crystal & symmetry & theory & formation energy from the elements [eV/atom] & experimental value \\
\hline
LaCu$_{2}$Ni$_{3}$ & No. 191 & LDA & -0.21 & formation enthalpy -128.3 kJ/mol (298 K) \\